Calculated properties

With r²SCAN+rVV10, we obtain for an As substitutional on Se (site 2 of 4) in NbW₃Se₈ (P6̄m2) (sublattice concentration 1/24) a ΔE_sub of 1.58 eV.
With r2SCAN, we obtain for a Sb substitutional on C (site 2 of 2) in GeC₃O₈ (C2) (sublattice concentration 1/6) (remark: doubtful: it includes the strain energy of another functional's geometry) a ΔE_sub of -0.70 eV.
Calculations on a Ga substitutional on Li in LiPd₇ (Fm3̄m) (sublattice concentration 1/4) with r2SCAN (remark: doubtful) yield a ΔE_sub of -0.46 eV.
Calculations on a Sn substitutional on Bi in a sheet of BiSbTe₃ (sublattice concentration 1/4) with r2SCAN (remark: doubtful: it includes the strain energy of another functional's geometry) yield a ΔE_sub of 0.37 eV.
With PBEsol, we obtain for a Cu substitutional on Pt (next to 4 Ge, 4 Pt and 2 Si) in Pt₂GeSi (Pmc2₁) (sublattice concentration 1/16) a ΔE_sub of 1.27 eV.
Calculations on Sb substituting for Mo (site 4 of 4) in Mo2S2SeTe (P3m1) (1 in 12) with r²SCAN+rVV10 yield a ΔE_sub of 4.15 eV.
Calculations on a Pb substitutional on Bi in Bi₂Sb₂SeTe₅ (P1̄) (sublattice concentration 1/6) with LDA (remark: doubtful) yield a ΔE_sub of -0.01 eV.
Calculations on a W substitutional on Mo in TiMoAg₂Al₄ (P4/mmm) (sublattice concentration 1/4) with PBE (remark: doubtful: it includes the strain energy of another functional's geometry) yield a ΔE_sub of 0.75 eV.
With r2SCAN, we obtain for F substituting for N (site 5 of 6) in Mo7CrN8 (Cm) (1 in 16) (remark: doubtful: it includes the strain energy of another functional's geometry) a ΔE_sub of -0.72 eV.
With PBEsol, we obtain for a F substitutional on O (4-fold site) in A-lanthanum sesquioxide (sublattice concentration 1/18) a ΔE_sub of 0.90 eV.
With LDA, we obtain for Zn substituting for Li in LiHS (Ama2) (1 in 16) (remark: doubtful: it includes the strain energy of another functional's geometry) a ΔE_sub of 3.02 eV.
Calculations on a Ni substitutional on Co in TaCo₂ (Fd3̄m) (sublattice concentration 1/16) with r²SCAN+rVV10 (remark: doubtful: it includes the strain energy of another functional's geometry) yield a ΔE_sub of -0.01 eV.